DFT results

r²SCAN predicts that a (0001)-oriented surface of NiCu$_{4}$Ge [P$\bar{3}$m1, #164] (NSP calculation) has a surface energy of 1.36 J/m^2.